DFT results

| compound | space group | case | method | theoretical energy separation between the highest filled and lowest empty states [eV] | M_tot per cell [μ_B] | maximum spin magnetic moment on a single atom [μ_B] |
|---|---|---|---|---|---|---|
| NaRuF₆ | R-3, no. 148 | substitutional Rh on the Ru site (Rh_Ru), 1 of 4 replaced | DD-r2SCANH | 5.872 | 11 | 2.472 |